Li5CuS3 [C2/c] / r2SCAN / formation energy from the elements -1.28 eV per atom
AlPbAg₂F₈ [P-1] / r2SCAN / theoretical minimum vertical gap between the valence and conduction bands 0.33 eV / theoretical energy gap including spin-orbit interaction 0.23 eV
Sc6Ni16Ga7 [Fm-3m] / r2SCAN / reflectance (λ = 450 nm) 49 % / reflectance (λ = 550 nm) 56 % / reflectance (λ = 633 nm) 61 % / reflectance (λ = 650 nm) 61 %
KNaSmNbO5 [P4/nmm] / r2SCAN / average electron effective mass 0.87 m0
Hf4Al11Si [Pmmm] / r2SCAN / density of states at the Fermi energy 0.31 per eV per atom
Zr₂I₅Cl [Amm2] / r2SCAN+rVV10 / cell volume per atom 37.1 A^3/atom
Nb4ZnB [P4/mcc] / r2SCAN / mean Bader charge on niobium atoms 0.58 e / mean Bader charge on zinc atoms -0.85 e / mean Bader charge on boron atoms -1.47 e
AgCu2ThCl8 [P-1] / r2SCAN+rVV10 / dNN(Cu–Cl) 2.24 angstrom / dNN(Ag–Cl) 2.65 angstrom / dNN(Th–Cl) 2.66 angstrom
W₃Te₄Se₂ [P3m1] / r2SCAN+rVV10 / electron DOS effective mass 1.1 m0 / conduction band effective density of states Nc at 300 K 3e+19 per cm³ / CB1–CB2 separation 0.95 eV / hole effective mass mp* 0.78 m0 / density-of-states mass md* for holes 1.4 m0 / effective density of states in the valence band at 300 K 4.2e+19 per cm³
Ba3SnO [Imma] / r2SCAN+rVV10 / absorptive part of the interband relative permittivity at 3 eV 7.2 / absorptive part of the interband relative permittivity at 5 eV 4.6
PtLaTe [C2/m] / r2SCAN+rVV10 / absorptive part of the interband relative permittivity at 3 eV 14 / absorptive part of the interband relative permittivity at 5 eV 9.5
BiPtScO6 [P42nm] / r2SCAN / Sc quadrupolar coupling constant CQ (absolute value) 12.8 MHz / highest-frequency Sc NQR line 2.55 MHz